1. Ta₂W₃N₅ (P-6m2, No. 187): PBEsol ΔH_f -0.7 eV atom⁻¹